DFT results

At the DFT-r2SCAN level, a metal with a share of the trapped electrons at an O vacancy holding one H (charge -1; with two electrons trapped on metals) in InGaZnO₄ in the amorphous state (remark: such values missed their lab check, which had only other elements; a learned potential made the glass; some sites may ionize in a larger cell; some sites aren't minima in HSE06; some sites include a lasting rearrangement of the glass; most sites are probably less stable than at charge +1) shows a size of the quadrupole coupling C_Q of ¹¹⁵In (mean over 36 sites where that is In) of 286 MHz, a size of the quadrupole coupling C_Q of ¹¹⁵In (lowest of 36 sites where that is In) of 75 MHz, a size of the quadrupole coupling C_Q of ¹¹⁵In (highest of 36 sites where that is In) of 530 MHz, a scatter (1σ) of the size of the quadrupole coupling C_Q of ¹¹⁵In (over 36 sites where that is In) of 100 MHz, a size of the quadrupole coupling C_Q of ¹¹⁵In (mean over the 11 sites where it's bonded to 3 O) of 339 MHz and a size of the quadrupole coupling C_Q of ¹¹⁵In (mean over the 16 sites where it's bonded to 4 O) of 260 MHz.